Calculated properties

θ-alumina, H–H complex (H<sub>i</sub>–H<sub>i</sub>), charge -1, spin 1/2, about C1 symmetry, nucleus: O with 3 Al at 1.76 to 1.86 Å, 2.34 Å from the atom with the most spin | r2SCAN on HSE06 geometries (remark: this charge is never the stable one; in a test radical the isotropic part was over 25% off the all-electron value) | isotropic ¹⁷O hyperfine coupling a: -33.4 MHz | axial ¹⁷O hyperfine coupling b (A∥ = a + 2b): -7.62 MHz
Al(CH<sub>3</sub>)<sub>2</sub>Cl on the Al-terminated RuAl(100) surface with a precoverage of 2.5 EtCp per nm², surface cell area 1.61 nm² | rev-vdW-DF2 (remark: the search may have missed a lower arrangement of the layer) | net Bader charge on the adsorbate: -0.38 e | work function change on adsorption: 0.17 eV | highest harmonic wavenumber of the adsorbate: 3049 cm-1
HfZrO4 [Pc], vacancy of Hf, net spin 0 μB at charge 0 and 1 μB at charge -1 | HSE06 (remark: the same atoms are lower as another defect; a lower electronic state was found; the host also self-traps holes; such energies were too low in their lab check) | vertical photoionization energy (hole release from charge 0): 5.57 eV
bixbyite-structure Y<sub>2</sub>O<sub>3</sub>(111) after fluorination, 9.3 F·nm⁻², etch step *YF3 + HF(g) → *YF3-F + H (on 1 O), where F is shared with Y (HF splitting its H-F bond), 1.94 nm² surface cell | rev-vdW-DF2//r2SCAN+rVV10 (remark: not checked against measurements; the surface has many forms, and lower ones may exist) | adsorption energy before reaction (negative if bound): -0.77 eV | reaction energy (from the separated reactants to the product): 0.13 eV
the reaction AlH(CH3)2* → AlH(CH3)* + CH3* on Al-terminated Al3Ta(110) precovered with 3.6 N(CH3)2 per nm², 1.4 nm² cell | optB88-vdW//rev-vdW-DF2 (remark: the same calculation in rev-vdW-DF2 missed its lab check on clean surfaces' barriers; the layer rearranges into a higher form than its reference, and a lower one may exist; only an estimate, as no saddle converged) | activation barrier from the adsorbed reactant: 0.19 eV | energy of the transition state less that on the clean surface, both relative to the gas: 0.29 eV
Nb<sub>4</sub>N<sub>3</sub> [No. 139], Cr replacing Nb, most favorable crystallographically distinct site, rich conditions limited only by the pure elements or spontaneous vacancies, no other intermetallics or compounds included | optB86b-vdW on r2SCAN geometries (remark: not checked against measurements) | solution energy (Nb-rich, Cr from bulk Cr): 1.50 eV | solution energy (N-rich, Cr from bulk Cr): -0.51 eV
gas-phase dissociative electron attachment e⁻ + SnEt2Cl → SnEtCl⁻ + C2H5 | CCSD(T)//ωB97X-D3(BJ) (remark: not checked against measurements) | thermochemical threshold energy at 0 K: 0.00 eV
the gas-phase abstraction Ir(acac)(cod) + CH3 → Ir(cyclo[CH2CH2CHCHCH2CHCHCH])(acac) + CH4, acac: acetylacetonate, cod: 1,5-cyclooctadiene | ωB97M-V//ωB97X-D3(BJ) (remark: this method missed its lab check on transition metals' reaction enthalpies) | reaction enthalpy at 298 K: -57.0 kJ/mol | Gibbs energy of reaction at 100 °C and 1 bar: -59.4 kJ/mol | Gibbs energy of reaction at 200 °C and 1 bar: -60.0 kJ/mol | Gibbs energy of reaction at 300 °C and 1 bar: -60.5 kJ/mol | Gibbs energy of reaction at 400 °C and 1 bar: -61.0 kJ/mol
atomically adsorbed chlorine on N(CH<sub>3</sub>)<sub>2</sub>-covered CoSi<sub>2</sub>(111) (Si-terminated, initial N(CH<sub>3</sub>)<sub>2</sub> coverage 3.6/nm²), surface cell area 1.12 nm² | rev-vdW-DF2 | shortest bond from adsorbate Cl to surface Si: 2.21 Å
α-cristobalite SiO<sub>2</sub>(101) slab with 4.9 single Si–OH groups per square nanometer of surface, reaction O-AlMe2* + glycol → O-AlMe(OCH2CH2OH)* + CH4 (co-reactant's ligand exchange; following O-H* + AlMe3 → O-AlMe2* + CH4; the grafted Al is bonded to one O and one OH of the surface), 1.63 nm² supercell | transition-state theory on rev-vdW-DF2//r2SCAN+rVV10 (remark: r2SCAN+rVV10 missed its lab check on barriers) | log10 of the rate constant of crossing the barrier in s⁻¹ (from the adsorbed state, 100 °C): 3.4 | log10 of the rate constant of crossing the barrier in s⁻¹ (from the adsorbed state, 200 °C): 5.1 | log10 of the rate constant of crossing the barrier in s⁻¹ (from the adsorbed state, 300 °C): 6.3 | log10 of the rate constant of crossing the barrier in s⁻¹ (from the adsorbed state, 400 °C): 7.1
interfacial Ge in Mo(110)/bcc Ta(110) matched in a coincidence cell, areal solute density 1/0.63 nm⁻², commensurate 9:8 surface cells, θ = 19.5°, ε(Ta) = 1.1%, 1.1% | PBEsol (remark: the same calculation in r2SCAN missed its lab check; an idealized interface, with no sites tried inside the Ta; an atom of the conductor has entered the other material) | Rice-Wang change in the work of separation per solute atom (negative if embrittling) (solute on the Ta fracture surface): -1.22 eV
oxygen vacancy (V_O) in amorphous indium aluminum zinc oxide with In:Al:Zn = 3:1:2, averaged across sites | HSE06 (relaxed in HSE06) + transition-state theory with r2SCAN prefactors (remark: a learned potential made the glass; not checked against measurements; leaves out hops that are too fast for the theory, which lowers the mean) | log10 of the lowest-barrier hop's rate per second (charge +2, the vacancy moves, at 400 °C): 8.0
wurtzite Al<sub>0.75</sub>Sc<sub>0.25</sub>N with oxygen substituted on 6.25% of anion sites and a compensating cation-vacancy concentration of 2.08% of cation sites, (0001) epitaxial film, biaxial strain of +2%, alloy modelled by one Al<sub>35</sub>Sc<sub>12</sub>N<sub>45</sub>O<sub>3</sub> SQS, spatially uniform P reversal passing through hexagonal BN-like layers | r2SCAN (remark: the same calculation in r2SCAN+rVV10 missed its lab check; real films switch at far lower fields) | intrinsic coercive field from the path's steepest slope (forward): 20.2 MV/cm | intrinsic coercive field from the path's steepest slope (backward): 18.4 MV/cm
O vacancy near the SiO<sub>2</sub>/Si<sub>0.75</sub>Ge<sub>0.25</sub>(001) interface, with Si<sub>0.75</sub>Ge<sub>0.25</sub> strained to Si, 2.0 Å into the amorphous SiO2 from interface 1, total charge +1, reaction: among the atoms of Si-H-Si, a step that breaks Si-H and forms Si-Si and O-H | HSE06 + transition-state theory with a kT/h prefactor (remark: one path at one site in one model; a more direct path may be much lower; not checked against measurements) | log10 of the zero-point-corrected forward rate per second (at 125 °C): -20.4 | log10 of the zero-point-corrected forward rate per second (at 400 °C): -6.6
gallium nitride, F–Li complex (F<sub>i</sub>–Li<sub>Ga</sub>), total magnetic moment 1 μB for q = -2 and 0 μB for q = -3 | DD-r2SCAN (remark: the pair isn't bound at some charges; from an extrapolated curve; such barriers missed their lab check, and real ones can be far lower) | classical capture barrier from the configuration-coordinate curves (hole capture at charge -3): 1.02 eV
(010)-oriented β-Ga<sub>2</sub>O<sub>3</sub> with a hydroxylated surface (terminal OH: 5.8 × 10¹⁴ cm⁻², bridging OH: 5.8 × 10¹⁴ cm⁻²), O atom (in C4H10GaO3; bonded to 2 O; accepting an H bond from O) of the adsorbed product of the step O-GaEt2* + O3 → O-GaEt(CH2CH2-OOOH)* (earlier: GaEt3 binds at O-H and loses Et as C2H6), surface coverage 0.73 nm⁻² | r2SCAN+rVV10 (remark: the product may have lower forms) | shortest bond length O-O: 1.41 Å | longest bond length O-O: 1.46 Å | hydrogen-bond length from H to its acceptor (accepted from O): 1.91 Å | height above the adsorbate-free surface's top heavy atom: 0.7 Å
amorphous indium-zinc oxide (1:2 In:Zn), Zn atom (neighbours O at 1.97, 2.00, 2.16 and 2.17 Å; H at 1.76 Å; nearest metal Zn at 2.66 Å; 1.76 Å from the defect) at an O vacancy holding one H (charge -1; as H on metal; the missing O was bonded to 2 In and 2 Zn; nearest metals Zn at 1.9 Å, In at 1.9 Å, Zn at 2.4 Å, In at 2.6 Å and Zn at 3.0 Å) | r2SCAN ΔSCF (remark: not checked against measurements; a learned potential made the glass; it may ionize in a larger cell; metals trap two of the electrons, and in HSE06 such forms are almost never as stable as charge +1; without the cell's charged background, about 0.2 eV higher per unit of positive charge) | core-level Zn 2p binding-energy shift (relative to its element's mean in the defect-free film): -0.07 eV
vacant O site near the interface of SiO<sub>2</sub> on both polar faces of GaN, 1.1 Å into the amorphous SiO2 from interface 2, the N face, (000-1), of GaN against SiO2, total charge 0, reaction: Si-Si + H2O → Si-OH + H-Si | HSE06 (remark: one path at one site in one model; the bonds that change differ from those named; not checked against measurements) | energy of the initial state relative to the neutral site alone and H2O in the gas: -0.16 eV | energy of the transition state relative to the neutral site alone and H2O in the gas: 1.95 eV | energy of the final state relative to the neutral site alone and H2O in the gas: 0.21 eV
(0001) surface of β-Si<sub>3</sub>N<sub>4</sub> covered with 6.0 F/nm² and 6.0 NH/nm², ligand transfer F* + SOCl2 → Cl* + SOFCl, which hands Cl to a top Si atom (originally bonded to 3 N and 1 F), 1.50 nm² surface cell | r2SCAN+rVV10 | Cl-Si distance at the transition state (a bond that the reaction forms): 2.38 Å | S-F distance at the transition state (a bond that the reaction forms): 1.84 Å | S-Cl distance at the transition state (a bond that the reaction breaks): 2.54 Å | F-Si distance at the transition state (a bond that the reaction breaks): 2.11 Å | lower bound on the transition state's imaginary frequency: 189 cm-1
purple plague [No. 225], Mo diffusing by the vacancy mechanism, substituting for Al, as a complex with a vacant Al site | RPBE on r2SCAN geometries (remark: not checked against measurements; activation energies built on it missed their lab check) | top of the highest hop in which the guest moves (above the lowest guest-vacancy pair): 2.32 eV
amorphous AlOF, ligand transfer F* + AlH(CH3)2 → H* + AlF(CH3)2, which hands H to a top Al atom (originally bonded to 4 F and 2 O), 1.39 nm² cell | rev-vdW-DF2//r2SCAN+rVV10 (remark: not checked against measurements; one site of one small amorphous model; the starting site has a lower form) | adsorption energy before reaction (negative if bound): -1.68 eV | reaction energy (from the separated reactants to the adsorbed products, before desorption): -1.44 eV | reaction energy (from the separated reactants to the separated products, in the surface's lowest form found): -0.02 eV
trinickel silicide [No. 221], La replacing Si | RPBE on r2SCAN geometries (remark: not checked against measurements) | solution energy (against bulk La and bulk Si): 2.99 eV
4H-silicon carbide, complex of interstitial F and vanadium replacing Si, 4H polytype, charge -1, spin 1/2, on the hexagonal site of Si, about Cs symmetry, nucleus: V with 1 F at 1.89 Å and 4 C at 1.99 to 2.03 Å, part of the defect and with the most spin | DD-PBE0 on HSE06 geometries (remark: not checked against measurements; a mean over unlike nuclei or directions; the sign means little, as η is near 1) | quadrupole coupling eQVzz/h of ⁵¹V: -10.3 MHz
a-InGaZnO<sub>4</sub> (cooling rate 3 K/ps), O atom (bonded to 1 In, 1 Ga and 1 Zn; 2.73 Å from the defect) at an O vacancy holding one H (charge -1; as H on metal; the missing O was bonded to 1 In, 1 Ga and 2 Zn; nearest metals Zn at 1.3 Å, Ga at 1.9 Å, Zn at 1.9 Å, In at 2.6 Å and Ga at 3.2 Å) | LAK on r2SCAN geometries (remark: such values missed their lab check; a learned potential made the glass; it may ionize in a larger cell; metals trap two of the electrons, and in HSE06 such forms are almost never as stable as charge +1; the sign means little, as η is near 1) | quadrupole coupling C_Q of ¹⁷O: 3.95 MHz